Calculated properties

| compound | system | functional | remark | lanthanum-139 principal hyperfine constant closest to zero [MHz] | intermediate-magnitude principal value of the ¹³⁹La hyperfine tensor [MHz] | lanthanum-139 principal hyperfine constant Azz (largest in magnitude) [MHz] |
|---|---|---|---|---|---|---|
| hexagonal La2O3 | Sn-for-La substitution, charge -2, spin 1/2, about C1 symmetry, nucleus: La with 7 O at 2.34 to 3.04 Å, 3.67 Å from the atom with the most spin | HSE | this charge is never the stable one; the isotropic part lacks core polarization | 14.0 | 15.7 | 29.1 |